Simulation summary

GGA-PBEsol gives CoGe2 (space group Cmce) (-1% uniaxial strain along [010]) a largest Co–ligand distance in the first coordination shell of 2.520 angstrom and an average strain perpendicular to the loading direction of 0.282 %.
GGA-PBE predicts that CoIr (space group Pm) ((010) biaxial strain, ε = -1%) has a largest Co–ligand distance in the first coordination shell of 2.704 angstrom and a strain perpendicular to the (010) plane of 0.569 %.
r2SCAN meta-GGA predicts that Al<sub>6</sub>Co<sub>2</sub>RhRu<sub>3</sub> (space group Cmmm) ((001) biaxial strain, ε = +1.6%) has a largest Co–ligand distance in the first coordination shell of 2.548 angstrom and a strain perpendicular to the (001) plane of -1.025 %.
GGA-PBEsol predicts that CoCuSi2 (space group Pmc21) (+1.5% biaxial strain in the (001) plane) has a largest Co–ligand distance in the first coordination shell of 2.355 angstrom and a strain perpendicular to the (001) plane of -1.399 %.
GGA-PBE gives MnFeCo2Ni4 (space group Pmm2) (+1% uniaxial strain along [100]) a largest Co–ligand distance in the first coordination shell of 2.539 angstrom and an average strain perpendicular to the loading direction of -0.336 %.
GGA-PBE gives Cu<sub>2</sub>NiCo (space group Pmm2) a largest Co–ligand distance in the first coordination shell of 2.563 angstrom.
GGA-PBE gives Co3NiSi8 (space group Pmmm) a largest Co–ligand distance in the first coordination shell of 2.331 angstrom.
GGA-PBE gives Mo2CoS4 (space group C2/m) (+2% biaxial strain in the (010) plane) a largest Co–ligand distance in the first coordination shell of 2.355 angstrom and a strain perpendicular to the (010) plane of -1.159 %.